Computed values

Q: What does RPBE//r2SCAN+rVV10 give for the etch step *Al + *OH + HF(g) + HF(g) → *Al-F + HF(g) + H2O(g) (HF turning OH into H2O, with a second HF as the proton's relay) on AlN(0001) with 0.75 ML OH and 0.25 ML H₂O on the top-layer Al sites (1.00 nm² cell) (remark: not checked against measurements; a higher saddle may lie on the way; other bonds change too; the polar slab has an unscreened field; the saddle covers only a later part of the step; the saddle covers only part of the step; the surface is metastable, as it has a lower form)?
A: The ΔE‡_rev (adsorbed products → TS) is 0.59 eV.

Q: What does LAK ΔSCF on r2SCAN geometries give for a Zn atom (with a share of the trapped electrons; neighbours O at 1.89, 1.98 and 2.00 Å; nearest metal In at 2.68 Å; 2.27 Å from the defect) at an O vacancy holding one H (charge -1; as H on metal; the missing O was bonded to 1 In, 1 Ga and 2 Zn; nearest metals Ga at 2.0 Å, In at 2.1 Å, Zn at 2.3 Å, Zn at 2.4 Å and In at 3.6 Å) in amorphous InGaZnO₄ (a-InGaZnO₄) (remark: not checked against measurements; a learned potential made the glass; it may ionize in a larger cell; metals trap two of the electrons, and in HSE06 such forms are almost never as stable as charge +1; without the cell's charged background, about 0.2 eV higher per unit of positive charge)?
A: The Zn 2p core-level binding energy shift relative to the Zn average in the defect-free film is -0.59 eV.